DFT results

At the PBEsol (partly with r²SCAN force constants) + T-matrix and Boltzmann transport level, Ti on In's site in zinc-blende InP (F-43m) (charge +1, no free-carrier scattering, 1e20 defects/cm³) (remark: the same calculation in r2SCAN missed its lab check on dopants that give free carriers) shows a mean phonon-defect scattering rate from the mass change alone (0.5 THz) of 0.020 ns⁻¹, a mean phonon-defect scattering rate from the mass change alone (1 THz) of 0.39 ns⁻¹, a mean phonon-defect scattering rate from the mass change alone (1.5 THz) of 3.4 ns⁻¹, a mean phonon-defect scattering rate from the mass change alone (2 THz) of 22 ns⁻¹ and a mean phonon-defect scattering rate from the mass change alone (3 THz) of 30 ns⁻¹. According to HSE06 (partly with r²SCAN force constants) + T-matrix and Boltzmann transport, Te on C's site in C (Fd-3m) (charge +2, no free-carrier scattering, 1e20 defects/cm³) (remark: the same calculation in r2SCAN missed its lab check on dopants that give free carriers; from a small supercell, whose images affect the defect strongly) has a mean phonon-defect scattering rate from the mass change alone (4 THz) of 7.1 ns⁻¹, a mean phonon-defect scattering rate from the mass change alone (6 THz) of 140 ns⁻¹, a mean phonon-defect scattering rate from the mass change alone (8 THz) of 890 ns⁻¹, a mean phonon-defect scattering rate from the mass change alone (12 THz) of 100 ns⁻¹, a mean phonon-defect scattering rate from the mass change alone (16 THz) of 60 ns⁻¹ and a mean phonon-defect scattering rate from the mass change alone (24 THz) of 75 ns⁻¹. According to r²SCAN + T-matrix and Boltzmann transport, phosphorus on the oxygen site (P_O) in IGZO (ZnInGaO4) (R3m) (ordered model, (3 Ga + 1 Zn)-coordinated O site, charge -1, no free-carrier scattering, 1e20 defects/cm³) (remark: this method missed its lab check on dopants that give free carriers; the real, disordered material conducts heat much less well) has a mean phonon-defect scattering rate from the mass change alone (0.5 THz) of 0.00026 ns⁻¹, a mean phonon-defect scattering rate from the mass change alone (1 THz) of 0.0041 ns⁻¹, a mean phonon-defect scattering rate from the mass change alone (1.5 THz) of 0.021 ns⁻¹, a mean phonon-defect scattering rate from the mass change alone (2 THz) of 0.059 ns⁻¹, a mean phonon-defect scattering rate from the mass change alone (3 THz) of 0.31 ns⁻¹ and a mean phonon-defect scattering rate from the mass change alone (4 THz) of 1.2 ns⁻¹. At the r²SCAN + T-matrix and Boltzmann transport level, iron on the silicon site (Fe_Si) in beta-trisilicon tetranitride (P6_3/m) (charge -1, 5 unpaired electrons, no free-carrier scattering, 1e20 defects/cm³) (remark: this method missed its lab check on dopants that give free carriers; leaves out scattering by the defect's spin or reorientation; this method makes the pure crystal's conductivity far too high) shows a mean phonon-defect scattering rate from the mass change alone (2 THz) of 0.14 ns⁻¹, a mean phonon-defect scattering rate from the mass change alone (3 THz) of 1.0 ns⁻¹, a mean phonon-defect scattering rate from the mass change alone (4 THz) of 2.9 ns⁻¹, a mean phonon-defect scattering rate from the mass change alone (6 THz) of 29 ns⁻¹, a mean phonon-defect scattering rate from the mass change alone (8 THz) of 46 ns⁻¹ and a mean phonon-defect scattering rate from the mass change alone (12 THz) of 34 ns⁻¹. At the HSE06 (partly with r²SCAN force constants) + T-matrix and Boltzmann transport level, carbon on the antimony site (C_Sb) in cubic aluminium antimonide (charge -1, no free-carrier scattering, 1e20 defects/cm³) (remark: the same calculation in r2SCAN missed its lab check on dopants that give free carriers) shows a mean phonon-defect scattering rate from the mass change alone (0.5 THz) of 0.048 ns⁻¹, a mean phonon-defect scattering rate from the mass change alone (1 THz) of 0.75 ns⁻¹, a mean phonon-defect scattering rate from the mass change alone (1.5 THz) of 4.1 ns⁻¹, a mean phonon-defect scattering rate from the mass change alone (2 THz) of 16 ns⁻¹ and a mean phonon-defect scattering rate from the mass change alone (3 THz) of 72 ns⁻¹. At the PBEsol (partly with r²SCAN force constants) + T-matrix and Boltzmann transport level, oxygen on the carbon site (O_C) in 4H-carborundum (4H polytype, hexagonal (h) C site, charge +1, 1 unpaired electron, no free-carrier scattering, 1e20 defects/cm³) (remark: the same calculation in r2SCAN missed its lab check on dopants that give free carriers; leaves out scattering by the defect's spin or reorientation; from a small supercell, whose images affect the defect strongly) shows a mean phonon-defect scattering rate from the mass change alone (2 THz) of 0.0016 ns⁻¹, a mean phonon-defect scattering rate from the mass change alone (3 THz) of 0.0085 ns⁻¹, a mean phonon-defect scattering rate from the mass change alone (4 THz) of 0.028 ns⁻¹, a mean phonon-defect scattering rate from the mass change alone (6 THz) of 0.16 ns⁻¹, a mean phonon-defect scattering rate from the mass change alone (8 THz) of 0.93 ns⁻¹ and a mean phonon-defect scattering rate from the mass change alone (12 THz) of 0.74 ns⁻¹. According to HSE06 (partly with r²SCAN force constants) + T-matrix and Boltzmann transport, F on As's site in zinc-blende InAs (F-43m) (charge +2, F relaxed off the site, no free-carrier scattering, 1e20 defects/cm³) (remark: the same calculation in r2SCAN missed its lab check on dopants that give free carriers) has a mean phonon-defect scattering rate from the mass change alone (0.5 THz) of 0.013 ns⁻¹, a mean phonon-defect scattering rate from the mass change alone (1 THz) of 0.25 ns⁻¹, a mean phonon-defect scattering rate from the mass change alone (1.5 THz) of 2.6 ns⁻¹ and a mean phonon-defect scattering rate from the mass change alone (2 THz) of 7.8 ns⁻¹. According to HSE06 (partly with r²SCAN force constants) + T-matrix and Boltzmann transport, fluorine on the phosphorus site (F_P) in zinc-blende gallium monophosphide (F-43m) (neutral, F relaxed off the site, like an interstitial beside a vacancy, 1e20 defects/cm³) (remark: the same calculation in r2SCAN missed its lab check) has a mean phonon-defect scattering rate from the mass change alone (0.5 THz) of 0.00026 ns⁻¹, a mean phonon-defect scattering rate from the mass change alone (1 THz) of 0.0043 ns⁻¹, a mean phonon-defect scattering rate from the mass change alone (1.5 THz) of 0.024 ns⁻¹, a mean phonon-defect scattering rate from the mass change alone (2 THz) of 0.095 ns⁻¹ and a mean phonon-defect scattering rate from the mass change alone (3 THz) of 0.93 ns⁻¹. According to HSE06 (partly with r²SCAN force constants) + T-matrix and Boltzmann transport, Cr on Mg's site in MgO (Fm-3m) (charge +1, 3 unpaired electrons, no free-carrier scattering, 1e20 defects/cm³) (remark: the same calculation in r2SCAN missed its lab check on dopants that give free carriers; leaves out scattering by the defect's spin or reorientation) has a mean phonon-defect scattering rate from the mass change alone (2 THz) of 0.14 ns⁻¹, a mean phonon-defect scattering rate from the mass change alone (3 THz) of 0.90 ns⁻¹, a mean phonon-defect scattering rate from the mass change alone (4 THz) of 4.4 ns⁻¹, a mean phonon-defect scattering rate from the mass change alone (6 THz) of 89 ns⁻¹, a mean phonon-defect scattering rate from the mass change alone (8 THz) of 44 ns⁻¹ and a mean phonon-defect scattering rate from the mass change alone (12 THz) of 16 ns⁻¹. At the HSE06 (partly with r²SCAN force constants) + T-matrix and Boltzmann transport level, P on Ga's site in alpha-Ga2O3 (R-3c) (neutral, 1e20 defects/cm³) (remark: the same calculation in r2SCAN missed its lab check) shows a mean phonon-defect scattering rate from the mass change alone (1.5 THz) of 0.074 ns⁻¹, a mean phonon-defect scattering rate from the mass change alone (2 THz) of 0.24 ns⁻¹, a mean phonon-defect scattering rate from the mass change alone (3 THz) of 1.4 ns⁻¹, a mean phonon-defect scattering rate from the mass change alone (4 THz) of 7.1 ns⁻¹, a mean phonon-defect scattering rate from the mass change alone (6 THz) of 29 ns⁻¹ and a mean phonon-defect scattering rate from the mass change alone (8 THz) of 38 ns⁻¹. According to r²SCAN + T-matrix and Boltzmann transport, tin on the aluminum site (Sn_Al) in alpha-aluminum(III) oxide (charge -1, no free-carrier scattering, 1e20 defects/cm³) (remark: this method missed its lab check on dopants that give free carriers) has a mean phonon-defect scattering rate from the mass change alone (2 THz) of 1.1 ns⁻¹, a mean phonon-defect scattering rate from the mass change alone (3 THz) of 9.9 ns⁻¹, a mean phonon-defect scattering rate from the mass change alone (4 THz) of 90 ns⁻¹, a mean phonon-defect scattering rate from the mass change alone (6 THz) of 160 ns⁻¹, a mean phonon-defect scattering rate from the mass change alone (8 THz) of 78 ns⁻¹ and a mean phonon-defect scattering rate from the mass change alone (12 THz) of 43 ns⁻¹. According to r²SCAN + T-matrix and Boltzmann transport, a substitutional platinum impurity (Pt_Si) in diamond cubic elemental silicon (Fd-3m) (neutral, 1e20 defects/cm³) (remark: this method missed its lab check; rough, as its electronic state depends on the k-points; rough, as an atom is too loosely held to be harmonic) has a mean phonon-defect scattering rate from the mass change alone (1 THz) of 1.3 ns⁻¹, a mean phonon-defect scattering rate from the mass change alone (1.5 THz) of 12 ns⁻¹, a mean phonon-defect scattering rate from the mass change alone (2 THz) of 140 ns⁻¹, a mean phonon-defect scattering rate from the mass change alone (3 THz) of 160 ns⁻¹, a mean phonon-defect scattering rate from the mass change alone (4 THz) of 77 ns⁻¹ and a mean phonon-defect scattering rate from the mass change alone (6 THz) of 74 ns⁻¹.